Ti4C3N in Pm-3m, -1.5% uniaxial strain along [001]
functional: PBEsol
density of states within about 0.2 eV of the Fermi level: 0.219 states/eV per atom
energy relative to the unstrained cell: 3.861 meV/atom
uniaxial stress, positive in tension: -8.653 GPa

B2 ZnNi
functional: SevenNet-l3i5 (machine-learned potential)
energy relative to the P4/mmm structure: 5.19 meV/atom

GaYN2 in R-3m, with the lattice vectors of YInN2
functional: PBE
calculated smallest direct gap: 0.766 eV

AlCoMoTi in Pmmm, under biaxial strain of +1.5% in the (010) plane
functional: PET-OMat-S (machine-learned potential)
remark: without LO-TO splitting
highest zone-center phonon: 360 cm-1

CuAl2-type chromium diantimonide, spin-unpolarized
functional: WC
density of states within about 0.4 eV of the Fermi level: 1.164 states/eV per atom

ordered WS0.5Se1.5 in P-3m1
functional: PBE+D3(BJ)
energy relative to the P3m1 order: 1.133 meV/atom

wurtzite SiGe in P63mc
functional: PBE
shear modulus (Hill average): 55.08 GPa
Young's modulus (Hill average): 132.7 GPa
energy relative to the Pmc21 structure: 22.07 meV/atom

Pd2In3 in C2/m, at 0.5 GPa
functional: PBEsol
volume: 19 Å³/atom

SnHfSeS3, freestanding sheet, -1.6% in-plane uniaxial strain perpendicular to the shortest lattice vector
functional: revPBE
electron affinity: 6.0 eV

CdSnSe2 in P-6m2, at 1.5 GPa
functional: rVV10
volume: 33 Å³/atom

H4NF in P63mc, under biaxial strain of +1% in the (0001) plane
functional: LDA
remark: doubtful
hole mass (harmonic mean over directions): 5.495 m_e

Hf4ZrN5 in I4/mmm, +2% biaxial strain in the (001) plane, other dimensions held
functional: LDA
density of states within about 0.2 eV of the Fermi level: 0.315 states/eV per atom
energy relative to the unstrained cell: 19.34 meV/atom
mean in-plane stress, positive in tension: 13.72 GPa